DFT results

formula, symmetry, system, theory, remark, result, experiment
tetragonal Ti5W4Al, "P4/mmm, No. 123", -, r2SCAN meta-GGA, -, D_calc 10.42 g/cm^3; mean nearest-neighbor separation 2.721 Å; lattice parameter a 3.202 Å; cell parameter along the c axis 15.57 Å; first-shell ⟨d⟩ at the Ti site 2.907 Å, -
AcLaTl2Te3Se, Cm, Cm order with 50% unlike pairs, HSE06 hybrid DFT, -, D_calc 6.689 g/cm^3; mean nearest-neighbor separation 3.232 Å; lattice parameter a 16.18 Å; lattice parameter b 9.349 Å; cell parameter along the c axis 9.716 Å; conventional unit cell angle β 123.4 degrees, -
tetragonal Mn2Ru3Pt2Ni3, "P4/mmm, No. 123", -, GGA-PBEsol, -, D_calc 12.94 g/cm^3; mean nearest-neighbor separation 2.550 Å; lattice parameter a 2.627 Å; cell parameter along the c axis 18.21 Å; average distance from the Ru site to its 12 nearest neighbors 2.617 Å, -
orthorhombic Rb2AgAuCl5F, "Fmm2, No. 42", -, HSE06 hybrid DFT, -, D_calc 3.901 g/cm^3; mean nearest-neighbor separation 2.506 Å; lattice parameter a 10.34 Å; lattice parameter b 11.34 Å; cell parameter along the c axis 9.752 Å; average distance from the Rb site to its 12 nearest neighbors 3.729 Å, -
tetragonal CrPt4AuP, "P4/mmm, No. 123", -, GGA-PBEsol, -, D_calc 16.62 g/cm^3; mean nearest-neighbor separation 2.524 Å; lattice parameter a 3.924 Å; cell parameter along the c axis 6.878 Å; average distance from the Au site to its 12 nearest neighbors 2.801 Å, -
monoclinic Sn3Ge5Se8, "Cm, No. 8", "Cm-type order, 25% pairs of dissimilar atoms", r²SCAN+rVV10, -, D_calc 5.587 g/cm^3; mean nearest-neighbor separation 2.598 Å; lattice parameter a 9.059 Å; lattice parameter b 7.865 Å; cell parameter along the c axis 11.27 Å; conventional unit cell angle β 90.25 degrees, -
hexagonal Ti3ZrBi2P2, "P-6m2, No. 187", "P3m1-type order, 23% pairs of dissimilar atoms", r2SCAN meta-GGA, -, D_calc 7.570 g/cm^3; mean nearest-neighbor separation 2.596 Å, -
tetragonal Lu4CuIn3, "P4/mmm, No. 123", -, r2SCAN meta-GGA, -, D_calc 9.857 g/cm^3; mean nearest-neighbor separation 3.097 Å; lattice parameter a 3.417 Å; cell parameter along the c axis 15.98 Å; first-shell ⟨d⟩ at the Lu site 3.233 Å, -
monoclinic C2H6Mg, "P21/c, No. 14", -, r²SCAN+D3(BJ), -, D_calc 1.206 g/cm^3; mean nearest-neighbor separation 1.216 Å; lattice parameter a 6.763 Å; lattice parameter b 7.451 Å; cell parameter along the c axis 6.524 Å; conventional unit cell angle β 114.4 degrees, -
tetragonal Mn2NiSi, "I4/mmm, No. 139", -, GGA-PBEsol, -, D_calc 7.503 g/cm^3; mean nearest-neighbor separation 2.400 Å; lattice parameter a 3.975 Å; cell parameter along the c axis 11.02 Å; average distance from the Ni site to its 8 nearest neighbors 2.420 Å, -
trigonal Hf3VS2Se6, "P3m1, No. 156", -, r²SCAN+D3(BJ), -, D_calc 6.694 g/cm^3; mean nearest-neighbor separation 2.581 Å; lattice parameter a 3.653 Å; cell parameter along the c axis 24.13 Å; average distance from the V site to its 6 nearest neighbors 2.501 Å, -
hexagonal CrFeB4, "P6/mmm, No. 191", -, GGA-PBEsol, -, D_calc 5.730 g/cm^3; mean nearest-neighbor separation 1.878 Å; lattice parameter a 2.985 Å; cell parameter along the c axis 11.35 Å; average distance from the Fe site to its 12 nearest neighbors 2.202 Å, -
orthorhombic Nb3Ru5Ir4, "Pmmm, No. 47", -, r2SCAN meta-GGA, -, D_calc 14.68 g/cm^3; mean nearest-neighbor separation 2.738 Å; lattice parameter a 3.884 Å; lattice parameter b 3.887 Å; cell parameter along the c axis 11.63 Å; average distance from the Ir site to its 12 nearest neighbors 2.747 Å, -
cubic Y4As3P, "Pm-3m, No. 221", -, GGA-PBEsol, -, D_calc 5.445 g/cm^3; mean nearest-neighbor separation 2.856 Å; lattice parameter a 5.713 Å; average distance from the Y site to its 6 nearest neighbors 2.856 Å, -
monoclinic Fe2Pt3Co2, "C2/m, No. 12", -, GGA-PBEsol, -, D_calc 15.00 g/cm^3; mean nearest-neighbor separation 2.568 Å; lattice parameter a 8.754 Å; lattice parameter b 2.664 Å; cell parameter along the c axis 7.757 Å; conventional unit cell angle β 94.30 degrees, -
trigonal SrMgIn2Ga2, "P-3m1, No. 164", -, r2SCAN meta-GGA, -, D_calc 5.458 g/cm^3; mean nearest-neighbor separation 2.963 Å; lattice parameter a 4.822 Å; cell parameter along the c axis 7.268 Å; average distance from the In site to its 7 nearest neighbors 2.970 Å, -
ZnRhTe, F-43m, -2.4% biaxial strain in the (110) plane, r2SCAN meta-GGA, -, D_calc 8.684 g/cm^3; mean nearest-neighbor separation 2.619 Å; min. Rh–1NN distance 2.616 Å; distance from Rh to its farthest first-shell neighbor 2.666 Å; relative change in the (110) interplanar spacing 3.175 %, -
anatase-type SnO2, "I41/amd, No. 141", -, HSE06 hybrid DFT, -, D_calc 6.166 g/cm^3; mean nearest-neighbor separation 2.051 Å; lattice parameter a 3.988 Å; cell parameter along the c axis 10.21 Å; average distance from the Sn site to its 6 nearest neighbors 2.058 Å, "SnO2 (cassiterite, P42/mnm): density = 7 g/cm³ (synthetic)"
monoclinic AmS2, "P21/m, No. 11", -, GGA-PBEsol, not the ground state, D_calc 8.853 g/cm^3; mean nearest-neighbor separation 2.762 Å; lattice parameter a 3.843 Å; lattice parameter b 3.837 Å; cell parameter along the c axis 7.815 Å; conventional unit cell angle β 90.76 degrees, -
HgSiSbAs, I212121, -, r2SCAN meta-GGA, -, D_calc 6.483 g/cm^3; mean nearest-neighbor separation 2.525 Å; lattice parameter a 6.084 Å; lattice parameter b 6.186 Å; cell parameter along the c axis 11.58 Å; average distance from the Hg site to its 4 nearest neighbors 2.739 Å, -
BaPt4O8, R-3m, -, r2SCAN meta-GGA, -, D_calc 8.254 g/cm^3; mean nearest-neighbor separation 2.090 Å; lattice parameter a 6.408 Å; cell parameter along the c axis 17.75 Å; average distance from the Pt site to its 6 nearest neighbors 2.079 Å, -
monoclinic LiAu5, "P2/m, No. 10", -, GGA-PBEsol, -, D_calc 16.59 g/cm^3; mean nearest-neighbor separation 2.809 Å; lattice parameter b 4.077 Å; cell parameter along the c axis 6.483 Å; conventional unit cell angle β 107.4 degrees; average distance from the Li site to its 12 nearest neighbors 2.837 Å, -
Sc4H11F, Cm, -, r2SCAN meta-GGA, -, D_calc 2.821 g/cm^3; mean nearest-neighbor separation 1.972 Å; lattice parameter a 13.90 Å; lattice parameter b 3.322 Å; cell parameter along the c axis 5.913 Å; conventional unit cell angle β 115.1 degrees, -
CrZn6Ga6, C2/m, -, r2SCAN meta-GGA, -, D_calc 6.897 g/cm^3; mean nearest-neighbor separation 2.652 Å; lattice parameter a 10.51 Å; lattice parameter b 7.423 Å; cell parameter along the c axis 7.067 Å; conventional unit cell angle β 131.1 degrees, -
Hf6PtSn, P3, -, r2SCAN meta-GGA, -, D_calc 14.07 g/cm^3; mean nearest-neighbor separation 2.793 Å; lattice parameter a 7.739 Å; cell parameter along the c axis 9.449 Å, -
orthorhombic Zr3HfO8, "Pmm2, No. 25", -, r2SCAN meta-GGA, -, D_calc 7.160 g/cm^3; mean nearest-neighbor separation 2.068 Å; lattice parameter a 3.593 Å; lattice parameter b 7.184 Å; cell parameter along the c axis 5.212 Å; average distance from the Hf site to its 4 nearest neighbors 2.058 Å, -
orthorhombic Co6HfTaTiSi6, "Fmm2, No. 42", -, r2SCAN meta-GGA, -, D_calc 8.111 g/cm^3; mean nearest-neighbor separation 2.322 Å; lattice parameter a 5.146 Å; lattice parameter b 9.581 Å; cell parameter along the c axis 15.44 Å; average distance from the Ta site to its 16 nearest neighbors 2.908 Å, -
tetragonal V3MoC4, "P4/mmm, No. 123", -, r2SCAN meta-GGA, -, D_calc 6.612 g/cm^3; mean nearest-neighbor separation 2.056 Å; lattice parameter a 2.981 Å; cell parameter along the c axis 8.388 Å; average distance from the Mo site to its 6 nearest neighbors 2.123 Å, -
La5ScAs6, C2/m, -, r2SCAN meta-GGA, -, D_calc 5.824 g/cm^3; mean nearest-neighbor separation 2.974 Å; lattice parameter a 7.462 Å; lattice parameter b 12.92 Å; cell parameter along the c axis 7.460 Å; conventional unit cell angle β 109.5 degrees, -
InYS2, Cmme, -, GGA-PBEsol, -, D_calc 5.185 g/cm^3; mean nearest-neighbor separation 2.868 Å; lattice parameter a 6.904 Å; lattice parameter b 14.31 Å; cell parameter along the c axis 3.473 Å; average distance from the Y site to its 2 nearest neighbors 2.861 Å, -
tetragonal AuZnAs, "P4/nmm, No. 129", -, r2SCAN meta-GGA, -, D_calc 9.622 g/cm^3; mean nearest-neighbor separation 2.649 Å, -
tetragonal ZrTaFe2Ir2Ga2, "P-4m2, No. 115", -, GGA-PBEsol, -, D_calc 13.17 g/cm^3; mean nearest-neighbor separation 2.629 Å; lattice parameter a 4.228 Å; cell parameter along the c axis 6.404 Å; average distance from the Ta site to its 8 nearest neighbors 2.614 Å, -